Formula & Symmetry & System & Functional & Outward displacement from the bulk site [Å] & Lateral displacement from the bulk site [Å] & Bader charge [e] & Shortest C-C distance [Å] \\
\hline
C & Fd-3m & (310)-oriented surface, 18.0 Å slab, relaxed in the 1×1 cell, a cut that shares one atomic plane's atoms between the two sides, for the outermost C atom & r2SCAN meta-GGA & -0.35 & 0.49 & 0.00 & 1.411 \\